When Ru at the Zr position (Ru_Zr) in monoclinic zirconium dioxide (charge 0, spin 1, about C1 symmetry, nucleus: Zr with 7 O at 2.06 to 2.30 Å, 3.34 Å from the atom with the most spin) is calculated with DD-PBE0 on HSE06 geometries (remark: not checked against measurements), the quadrupole coupling eQVzz/h of ⁹¹Zr is -26.4 MHz.

When Pd in place of one Ta atom in the top plane of the Ta(110) surface is calculated with RPBE on rescaled rev-vdW-DF2 geometries (remark: the same calculation in rev-vdW-DF2 missed its lab check on pure metals), the substitution energy (Pd taken from solid Pd, Ta returned to solid Ta) is -1.16 eV and the segregation energy (from the like site 4.6 Å deep, negative if this site is favored) is -0.44 eV.

We ran optB88-vdW//rev-vdW-DF2 on CH2OH on EtCp-precovered Rh(211) (1.7 EtCp/nm²) (1.78 nm² surface supercell) (remark: the same calculation in rev-vdW-DF2 missed its lab check on clean surfaces) and found that its formation energy (against CH4(g), H2O(g) and H2(g)) is 0.60 eV.

We ran r²SCAN on a Ga atom (bonded to 4 O at 1.83 to 1.90 Å) in amorphous Ga-Zn mixed oxide with a molar Ga-to-Zn ratio of 1:1 (sample 8, generated by quenching, no defect introduced) (remark: such values missed their lab check; a learned potential made the glass; the sign means little, as η is near 1) and found that its quadrupole coupling C_Q of ⁷¹Ga is 13.6 MHz and its field-gradient asymmetry η is 0.90.